With DFT-r2SCAN, we obtain for Ti2Nb2C3 in C2/m a density of 6.25 g/cc, a formation energy with respect to competing phases of 11 meV per atom, an energy of cohesion of 7.25 eV atom⁻¹ and a DOS(E_F) of 0.32 per eV per atom.
With DFT-r2SCAN, we obtain for BiGaO₄ in Cmmm, no. 65 a density of 8.07 g/cc, a formation energy with respect to competing phases of 80 meV per atom, an energy of cohesion of 4.10 eV atom⁻¹ and a DOS(E_F) of 0.01 per eV per atom.
Calculations on Hg₃CdSe₄ in Pmn2₁, no. 31 with r2SCAN+rVV10 yield a density of 7.40 g/cc, a formation energy with respect to competing phases of 25 meV per atom, an energy of cohesion of 2.14 eV atom⁻¹ and a DOS(E_F) of 0.00 per eV per atom.
Calculations on Pd₆SnSb in P4/mmm, no. 123 with DFT-PBEsol yield a density of 11.59 g/cc, a formation energy with respect to competing phases of 19 meV per atom and a DOS(E_F) of 0.40 per eV per atom.
Calculations on AgNiPd₂O₆ in Cmmm, no. 65 with DFT-r2SCAN yield a density of 7.24 g/cc, a formation energy with respect to competing phases of 39 meV per atom, an energy of cohesion of 3.85 eV atom⁻¹ and a DOS(E_F) of 0.12 per eV per atom.
Calculations on Ca₅Si₃ in I4/mcm, no. 140 with DFT-r2SCAN yield a density of 2.19 g/cc, a formation energy with respect to competing phases of -4 meV per atom, an energy of cohesion of 3.62 eV atom⁻¹ and a DOS(E_F) of 0.25 per eV per atom. As measured, it has a density of 2.22 g/cm³ (Cr5B3 type, single crystal, X-ray density).
With r2SCAN+rVV10, we obtain for Hg₄TeSe₃ in Pmm2, no. 25 a density of 7.98 g/cc, a formation energy with respect to competing phases of 24 meV per atom, an energy of cohesion of 1.90 eV atom⁻¹ and a DOS(E_F) of 0.01 per eV per atom.
With r2SCAN+U+rVV10, we obtain for CoTeO₃ in Pnma, no. 62 a density of 6.51 g/cc and a formation energy with respect to competing phases of 21 meV per atom.
Calculations on BaTaS₃ in P6₃/mmc, no. 194 with DFT-PBEsol yield a density of 6.14 g/cc, a formation energy with respect to competing phases of 30 meV per atom and a DOS(E_F) of 0.26 per eV per atom. When it is measured, the density is 5.8 g/cm³ (hexagonal, BaVS3 type).
With DFT-r2SCAN, we obtain for LuYO₃ in P3m1, no. 156 a density of 7.90 g/cc, a formation energy with respect to competing phases of 70 meV per atom and an energy of cohesion of 7.19 eV atom⁻¹.
With DFT-r2SCAN, we obtain for BaHf₄N₆ in P2₁/m, no. 11 a density of 9.32 g/cc, a formation energy with respect to competing phases of -52 meV per atom and an energy of cohesion of 6.93 eV atom⁻¹.
With DFT (LDA), we obtain for CdTi₄N₃ in P6₃/mmc, no. 194 a density of 6.39 g/cc, a formation energy with respect to competing phases of 28 meV per atom and a DOS(E_F) of 0.57 per eV per atom.
Calculations on monoclinic RbTaO₃ with DFT-r2SCAN yield a density of 6.26 g/cc and an energy of cohesion of 6.27 eV atom⁻¹.
With r2SCAN+rVV10, we obtain for AlSiSe3 in P-31m a density of 4.25 g/cc, a formation energy with respect to competing phases of 1 meV per atom and an energy of cohesion of 4.06 eV atom⁻¹.
Calculations on Y₂InSn₃ in Cmmm, no. 65 with DFT-r2SCAN yield a density of 6.94 g/cc, a formation energy with respect to competing phases of 19 meV per atom, an energy of cohesion of 4.02 eV atom⁻¹ and a DOS(E_F) of 0.42 per eV per atom.
Calculations on Sc4Bi3Te in Cmmm with r2SCAN+rVV10 yield a density of 7.36 g/cc, a formation energy with respect to competing phases of 13 meV per atom, an energy of cohesion of 4.36 eV atom⁻¹ and a DOS(E_F) of 0.31 per eV per atom.